Calculations on the reaction N-SiI3* + NH3 → N-SiI2(NH2)* + HI (co-reactant's ligand exchange; following N-H* + SiI4 → N-SiI3* + HI; the grafted Si is bonded to one NH of the surface) on (0001) surface of β-Si3N4 covered with NH2 (6.0 nm⁻²) and NH (6.0 nm⁻²) (slab area 1.50 nm² per cell) with rev-vdW-DF2//r2SCAN+rVV10 (remark: r2SCAN+rVV10 missed its lab check on barriers) yield an intrinsic activation energy (adsorbed state to transition state) of 0.55 eV, a ΔE‡ relative to separated reactants of 0.11 eV, a reverse barrier from an intermediate of 0.77 eV and an overall barrier height including desorption, max(Ej − Ei) over all states i and later states j of 0.85 eV.